Computed values

When mawsonite (Cu6Fe2SnS8) is calculated with r²SCAN, the ΔHf is -0.45 eV per atom.
When LaFeTeO6 (space group No. 149) is calculated with r²SCAN+U, the calculated E_gap is 2.71 eV.
We ran vdW-DF-cx on Ca4P2O (space group No. 139) and found that its magnetization M is 0.00 μB/atom.
We ran r²SCAN+U+rVV10 on Na2CuV2F14 (space group No. 2) and found that its magnetization M is 0.00 μB/atom.
When NaErP2S6 (space group No. 2) is calculated with r²SCAN, the ΔHf is -1.08 eV per atom.
We ran r²SCAN on GdNiP (space group P63/mmc) and found that its ΔHf is -1.29 eV per atom.
When KCuF5 (space group No. 4) (metal: K) is calculated with r²SCAN, the onset voltage of reduction relative to potassium is 6.64 V, the theoretical K capacity of the first reduction plateau is 47 mAh/g, the anodic limit vs. K is 6.67 V and the K capacity of the first oxidation step is 136 mAh/g.
When FeRh2O4(OH) (space group Imm2) is calculated with r²SCAN+rVV10, the volume per atom is 10.0 Å3/atom.
We ran r²SCAN on KLa(CO3)2 (space group P-421m) and found that its ΔHf is -2.23 eV per atom.
When HoAg2Si2 (space group I4/mmm) is calculated with r²SCAN (remark: 4f moments left out), the magnetization M is 0.00 μB/atom.
We ran r²SCAN+U on Li3V2O5 (space group No. 1) and found that its ΔHf is -2.46 eV per atom.
When MnGeO3 ilmenite (start: HSE06) is calculated with G0W0 from HSE06, the Eg (G0W0/HSE06) is 4.70 eV, the minimum direct quasiparticle gap within a single spin channel (G_0W_0, HSE06 starting point) is 4.81 eV, the CBM exchange splitting (G0W0, HSE06 starting point) is 0.00 eV and the VBM spin splitting (G0W0, HSE06 starting point) is 0.00 eV.
When Ti5Se4S2Cl8 (space group No. 2) is calculated with r²SCAN+rVV10, the theoretical density is 3.02 g/cm³, the E_compound − E_competing phases is 28 meV per atom and the energy of cohesion is 4.36 eV per atom.
When HfSCl (space group No. 59) is calculated with r²SCAN+rVV10, the magnetization M is 0.00 μB/atom.
When Al(CO3)(OH) (space group No. 9) is calculated with HSE06, the calculated E_gap is 7.32 eV.
We ran DD-r²SCANH with spin-orbit coupling on CsAg2I2Cl (space group No. 123) and found that its calculated E_gap is 3.46 eV.
When Cs2Co2O5 (space group No. 1) is calculated with r²SCAN+U, the volume per atom is 21.2 Å3/atom.
We ran rev-vdW-DF2 on Pt3BrCl5 (space group No. 5) and found that its magnetization M is 0.00 μB/atom.
When PbAuF8 (space group No. 1) (spin polarization neglected) is calculated with r²SCAN, the calculated E_gap is 1.37 eV.
Experimentally, NaFeO2 (phase not stated) has a density of 4.05 g/cm³. We ran r²SCAN+rVV10 on NaFeO2 (space group No. 194) and found that its theoretical density is 4.39 g/cm³, its E_compound − E_competing phases is 44 meV per atom and its energy of cohesion is 4.70 eV per atom.
When NaCa2Fe2O5 (space group P-1) is calculated with r²SCAN+U, the volume per atom is 11.8 Å3/atom.
We ran r²SCAN on CaBi2 (space group No. 63) and found that its magnetization M is 0.00 μB/atom.
We ran r²SCAN+U on Cs3NiO2(O2)2 (space group No. 12) (remark: the magnetic order is undecided) and found that its maximum local moment m_max is 0.80 Bohr magnetons and its saturation magnetisation μ_0M_s is 0.15 T.
We ran r²SCAN on NaCl-type DyS (remark: 4f moments left out) and found that its magnetization M is 0.00 μB/atom.